- intermetallic Ti₃Fe₄Ga (P4/mmm), biaxially strained by +3% in the (001) plane: r²SCAN strain perpendicular to the (001) plane -1.579 %
- CrCu₂ZnN (chromium copper zinc nitride) (P4/mmm), biaxially strained by -3% in the (001) plane: GGA-PBEsol strain perpendicular to the (001) plane 1.742 %
- NpSi₃ (neptunium silicide) (P4/mmm), biaxially strained by +0.8% in the (001) plane: GGA-PBEsol strain perpendicular to the (001) plane -0.333 %
- tetragonal Br₃CsPb, biaxially strained by +1.2% in the (001) plane: HSE strain perpendicular to the (001) plane -0.600 %
- Np (P4/nmm), +3.6% biaxial strain in the (001) plane: r²SCAN strain perpendicular to the (001) plane -3.854 %
- Co₂Ni₉As (cobalt nickel arsenide) (P4/mmm), biaxially strained by -0.8% in the (001) plane: GGA-PBEsol strain perpendicular to the (001) plane 0.929 %
- Cs₂UO₄ (cesium uranium oxide) (I4/mmm), biaxially strained by +1.5% in the (001) plane: r²SCAN strain perpendicular to the (001) plane -1.145 %
- intermetallic CrPd₃ (I4/mmm), biaxially strained by -0.8% in the (001) plane: GGA-PBEsol strain perpendicular to the (001) plane 0.954 %
- Sc3CoPt2 (P4/mmm), -0.75% biaxial strain in the (001) plane: GGA-PBEsol strain perpendicular to the (001) plane 0.984 %
- intermetallic Ta₂Ni₃ (P4/nmm), biaxially strained by +0.5% in the (001) plane: r²SCAN strain perpendicular to the (001) plane -0.422 %
- intermetallic Ti₅Ni₃ (P4/mmm), biaxially strained by -2.4% in the (001) plane: r²SCAN strain perpendicular to the (001) plane 3.598 %
- VCo₆Ge (vanadium cobalt germanide) (P4/mmm), biaxially strained by -1% in the (001) plane: GGA-PBEsol strain perpendicular to the (001) plane 1.401 %
- Zr₂Ta₃NbN₂ (zirconium tantalum niobium nitride) (P4mm), biaxially strained by +1.6% in the (001) plane: r²SCAN strain perpendicular to the (001) plane -1.378 %
- La2InO2 (I4/mmm), -0.8% biaxial strain in the (001) plane: r²SCAN strain perpendicular to the (001) plane 0.884 %
- intermetallic TiFe₃Al₂ (P4/mmm), biaxially strained by -2.4% in the (001) plane: GGA-PBEsol strain perpendicular to the (001) plane 2.298 %
- BaCu₂SnGe (barium copper tin germanide) (I4mm), biaxially strained by -1.2% in the (001) plane: r²SCAN strain perpendicular to the (001) plane 1.311 %
- Pd9NiAg2 (P4/mmm), -1% biaxial strain in the (001) plane: GGA-PBEsol strain perpendicular to the (001) plane 1.427 %
- intermetallic Nb₃Au₂ (I4/mmm), biaxially strained by +1% in the (001) plane: r²SCAN strain perpendicular to the (001) plane -0.929 %
- YCr₂Si₂ (yttrium chromium silicide) (I4/mmm), biaxially strained by +2% in the (001) plane: GGA-PBEsol strain perpendicular to the (001) plane -1.250 %
- Pb₂SnS₃ (lead tin sulfide) (Pmmn), biaxially strained by +1% in the (001) plane: HSE strain perpendicular to the (001) plane -0.024 %
- CdHgOTe (P4̄), biaxially strained by +1.5% in the (001) plane: r²SCAN strain perpendicular to the (001) plane -2.450 %
- AuCu2GaS4 (I-42m), +1% biaxial strain in the (001) plane: r²SCAN strain perpendicular to the (001) plane -1.520 %
- intermetallic NbMoPt₆ (P4/mmm), biaxially strained by -1% in the (001) plane: GGA-PBEsol strain perpendicular to the (001) plane 1.153 %
- V₂CoNiSi₂ (vanadium cobalt nickel silicide) (P4̄m2), biaxially strained by +0.5% in the (001) plane: GGA-PBEsol strain perpendicular to the (001) plane -0.438 %